At the r2SCAN+rVV10 level, Y adatom on a free-standing 1H-MoS2 monolayer with a V_S2 column vacancy (top and bottom S of the same column missing) (transition state for permeation through the layer) shows a distance of the atom from the monolayer mid-plane of 0.51 Å, an atoms-in-molecules (AIM) charge on Y of 1.41 e, a local magnetic moment on the Y atom from Hirshfeld partitioning of 0.12 μB, a total magnetic moment of 1 μB, a nearest-neighbor Y–Mo distance of 2.55 Å and a nearest-neighbor Y–S distance of 2.75 Å.
At the r2SCAN+rVV10 level, single Ir atom on free-standing graphene with a six-atom vacancy (one ring removed) whose 6 edge atoms are each terminated by one F (at its adsorption site) (remark: this method missed its lab check) shows a distance of the atom from the monolayer mid-plane of 1.84 Å.